DFT results

formula; space group; method; remark; hole mass (harmonic mean over directions) [m_e]
InAlO3; C2/m; PBE; doubtful; 4.304